Zn8CdMgSe10 (P3m1), biaxially strained by +3% in the (10-10) plane / PBEsol / hole effective mass mh* harmonically averaged over directions: 0.381 m₀ / total energy per atom referenced to zero strain: 13.08 meV/atom / half-trace of the in-plane stress tensor (compression negative): 3.021 GPa
ordered Ga1.5Al0.5O3 (R32) / PBEsol / heat of formation: -2.25 eV/atom